Computed values

r2SCAN + transition-state theory gives an interstitial H2 molecule in amorphous In-Ga-Zn oxide (In:Ga:Zn = 3:1:1) (mean over sites beside voids) (remark: a learned potential made the glass; not checked against measurements) a log₁₀(k/s⁻¹), H₂ to M–H + hydroxyl via the lowest barrier, charge state 0, 100 °C of 6.1, a log₁₀(k/s⁻¹), H₂ to M–H + hydroxyl via the lowest barrier, charge state 0, 250 °C of 7.8 and a log₁₀(k/s⁻¹), H₂ to M–H + hydroxyl via the lowest barrier, charge state 0, 400 °C of 8.8.

r2SCAN+rVV10 gives polar orthorhombic (Pca21) ZrO2 with Gd on 6.25% of the cation sites and compensating vacancies on 1.56% of the O sites ((001) film at -2% biaxial strain, one quasi-random Zr30Gd2O63 cell, uniform polarization reversal through the tetragonal structure) a mean displacement of the anion sublattice relative to the cation sublattice of 0.536 Å and a path-averaged Z* per anion of -2.07 e.

r2SCAN predicts that a Ga atom (bonded to 4 O; 3.73 Å from the defect) at an O vacancy holding one H (charge +1; as H on metal; the missing O was bonded to 2 In, 1 Ga and 1 Zn; nearest metals Ga at 1.7 Å, In at 2.4 Å, Zn at 2.6 Å, In at 2.8 Å and Zn at 3.2 Å) in amorphous InGaZnO4 (remark: not checked against measurements; a learned potential made the glass; without the cell's charged background, about 0.2 eV higher per unit of positive charge; with the core hole its sign may differ) has a ΔE_B(Ga 1s, initial state) with respect to the pristine-film Ga average of -0.26 eV and an initial-state contribution to the Ga 1s binding energy shift, referenced to the same atom with no defect present of 0.00 eV.

harmonic transition-state theory on r2SCAN+rVV10//rev-vdW-DF2 gives the reaction SiH3Cl* → SiH2Cl* + H* on Si-terminated tetragonal MoSi2(112) precovered with 16.9 Si per nm² (1.24 nm² cell) (remark: the same calculation in rev-vdW-DF2 missed its lab check on clean surfaces' barriers; the surface itself rearranges; the layer rearranges into a lower form than its reference; the layer has a lower arrangement that the search missed; counts from the reactant's rearranged layer) a log10 of the forward rate constant in s⁻¹ at 200 °C of 7.8, a log10 of the forward rate constant in s⁻¹ at 300 °C of 8.5, a log10 of the forward rate constant in s⁻¹ at 400 °C of 9.0 and a log10 of the reverse rate constant in s⁻¹ at 300 °C, per site at unit coverages of -3.3.

HSE06 predicts that O1 Ti6 [P-31m] (r2SCAN lattice parameters and atomic positions) has an areal ballistic conductance for transport normal to the (0001) plane of 0.486 ×10¹⁵ S/m², an areal ballistic conductance for transport normal to the (10-10) plane of 0.302 ×10¹⁵ S/m², an areal ballistic conductance for transport normal to the (11-20) plane of 0.304 ×10¹⁵ S/m² and an areal ballistic conductance for transport normal to the (10-11) plane of 0.441 ×10¹⁵ S/m².

r2SCAN+rVV10 predicts that HfCl₄ on the fluorinated β-Ga₂O₃(010) surface carrying 2.9 terminal and 8.7 bridging F atoms per nm² (molecularly adsorbed at 0.73 per nm²) (remark: the surface is metastable, as it has a lower form; at best metastable, as a reacted form is lower in r2SCAN+rVV10; a bond of the surface opens) has a surface deformation energy of 3.37 eV, a distortion energy of the adsorbate, E_dist,ads of 3.98 eV, an adsorbate-surface interaction energy E_int at the adsorbed geometry of -9.63 eV, a nonlocal dispersion component of E_ads of -0.69 eV, a ΔZPVE upon adsorption of 0.05 eV and a highest harmonic ν̃ of the adsorbate of 400 cm^-1.

transition-state theory with Eckart tunneling on PW6B95-D3(BJ)//ωB97X-D3(BJ) predicts that the gas-phase oxidative addition Rh(EtCp) + NH3 → RhH(EtCp)(NH2) (remark: the same calculation in ωB97M-V missed its lab check on rates; needs a change of spin, so may be far slower; may be far slower at low pressure) has a triplet-channel log₁₀[k_∞(100 °C)/(cm³ molecule⁻¹ s⁻¹)] of -16.3, a triplet-channel log₁₀[k_∞(200 °C)/(cm³ molecule⁻¹ s⁻¹)] of -15.8, a triplet-channel log₁₀[k_∞(300 °C)/(cm³ molecule⁻¹ s⁻¹)] of -15.4 and a triplet-channel log₁₀[k_∞(400 °C)/(cm³ molecule⁻¹ s⁻¹)] of -15.0.

LAK ΔSCF on r2SCAN geometries predicts that an O atom (of a hydroxyl; neighbours In at 2.22 Å (which has 6 O), In at 2.29 Å (6 O), In at 2.36 Å (7 O); H at 0.971 Å; 0.97 Å from the defect) at interstitial H (charge +1; as a hydroxyl; nearest metals In at 2.7 Å, Ga at 2.7 Å, In at 2.8 Å, In at 2.8 Å and Ga at 3.2 Å) in a-In–Ga–Zn–O with cation ratio In:Ga:Zn = 4:2:3 (remark: a learned potential made the glass; without the cell's charged background, about 0.2 eV higher per unit of positive charge) has an O 1s core-level binding energy shift relative to the O average in the defect-free film of 2.13 eV.

r2SCAN+rVV10 predicts that PH3 adsorbed on clean silicon (100) surface with p(2×2) ordering of buckled dimers (lateral cell area: 1.18 nm²) has a molecular adsorption energy (negative if bound) of -1.29 eV.

PBEsol on HSE06 geometries gives Ge substituting for Si neighboring Al substituting for Si in alpha-quartz SiO₂ (charge 0, spin 1/2, about C1 symmetry, nucleus: O with 1 Si at 1.60 Å and 1 Al at 1.71 Å, 2.63 Å from the atom with the most spin) (remark: HSE06, which gave the structure, may spread the hole too far) a ¹⁷O isotropic hyperfine coupling constant of -10.3 MHz, an anisotropic ¹⁷O hyperfine coupling constant b (A∥ = a + 2b) of -29.0 MHz and a site spin magnetisation (Voronoi-cell integration) of 0.188 electrons.

LC-ωPBE-D3(BJ)/SMD//B3LYP-D4 gives aqueous-phase Si–N bond breaking by H₃PO₄ in silicon nitride modeled by the Si(NHSiH₃)₂(NH₂)-NHSiH₃ cluster (3 additional explicit water molecules, 1 M etchant, associative mechanism) (remark: this method missed its lab check; ωB97M-V's Si-N barriers are far below those from measured etch rates) an overall free-energy barrier ΔG‡ (25 °C, largest climb from the reactants or any earlier minimum) of 33.3 kJ/mol and a log10 of the Eyring rate constant per bond (s⁻¹) at 25 °C and 1 M etchant of 7.0.

scalar-relativistic CCSD(T) gives the Mg + Cl system (two neutral atoms in free space) (energies in the center-of-mass system, collision at zero impact parameter, lowest state found) (remark: not checked against measurements) a minimum internuclear distance at a collision energy of 1000 eV of 0.3995 Å and a minimum internuclear distance at a collision energy of 3000 eV of 0.2417 Å.

HSE06 gives a Si dangling bond (backed by three O) with added S near the interface of SiO2 on Si(001) (a-SiO₂ side of interface 1, d = 3.1 Å) (remark: one site in one model; the site was built around H, so may be tight; a lower structure may be missing; not checked against measurements) a binding energy of S relative to a free S atom (positive if bound), charge state 0 before and after binding of 3.89 eV, a binding energy of S relative to a free S atom (positive if bound), charge state -1 before and after binding of 5.31 eV, an energy gained on binding a free sulfur atom when the Fermi level lies at the valence band maximum of silicon of 3.64 eV, a sulfur binding energy referenced to the free atom for a Fermi level in the middle of the silicon band gap (positive when bound) of 4.35 eV and a binding energy relative to an isolated S atom with the Fermi level at the Si conduction band minimum (positive = bound) of 4.92 eV.

r2SCAN+rVV10 predicts that a single W adatom at an A step (with a square microfacet) of Al(111) (remark: the adatom is metastable, as it's lower once it enters or rearranges the surface) has a nearest-neighbor Al distance at the step foot of 2.47 Å and an absolute value of the Hirshfeld magnetic moment at the step's foot of 0.00 μB.

r2SCAN+rVV10 with PBEsol's Born charges and ε∞ predicts that perovskite LaLuO3 ((001) film at +1% biaxial strain, space group P21/m, pseudocubic axes a ≤ b, single domain at 0 K and fixed strain) (remark: not checked against measurements) has a ΔD/(ε_0 ΔE) normal to the film between E = ±1 MV/cm of 26.6, a field-induced polarization perpendicular to the film at 1 MV/cm of 2.27 μC/cm² and a dielectric energy storage density under a field of 1 MV/cm perpendicular to the film of 1.15 J/cm³.

r2SCAN+rVV10 predicts that a free-standing (112) film of 8 cation layers cut from tetragonal (P42/nmc) ZrO2 (indexed on a 3.6 × 3.6 × 5.2 Å cell, with 2 × (O replaced by 2 F) on each face per 37 Å² cell) (remark: not checked against measurements) has a mean cation q_Bader (cation layer 1 from the surface, two-face average) of 2.73 e, a mean cation q_Bader (cation layer 2 from the surface, two-face average) of 2.70 e, a mean cation q_Bader (cation layer 3 from the surface, two-face average) of 2.68 e and a mean cation q_Bader (cation layer 4 from the surface, two-face average) of 2.68 e.